First-principles data

r2SCAN+rVV10 predicts that Sm3Ni6Sb5 (P-6) has an enthalpy of formation of -0.67 eV/atom.

r2SCAN+rVV10 gives rhombohedral CF7NO (R3m) an enthalpy of formation of -1.31 eV/atom.